Calculated properties

La8RhGe5 (I-4, #82), neutral nitrogen interstitial, 28-atom supercell, elemental reference states by hybrid DFT (HSE06) (remark: doubtful: it includes the strain energy of another functional's geometry) => formation energy -1.53 eV